First-principles data

When Cr₂₃C₆ in #225 is calculated with DFT-LDA (remark: doubtful: it includes the strain energy of another functional's geometry), the formation energy from the elements is -0.1 eV per atom. In the lab, it shows a formation enthalpy of -341 kJ/mol, or -0.122 eV/atom (298.15 K, oxygen-saturated carbide, third-law CO equilibrium).
When ThSiSe in #139 is calculated with r2SCAN meta-GGA, the lattice constant a is 4.003 angstrom and the lattice parameter c is 17.74 angstrom.